DFT results

ZrO2(001) (monoclinic phase, bare surface), etch step PF3(g) → F (on 2 Zr) + PF2 (on 1 O and 1 Zr), with the surface's Zr-O parted (PF3 breaking its P-F bond), 1.07 nm² slab cell
functional: r2SCAN+rVV10
remark: the surface is metastable, as it has a lower form
F-P separation at the saddle point (bond broken in the reaction): 1.81 Å
lower-bound estimate of the imaginary harmonic frequency at the transition state: 75 1/cm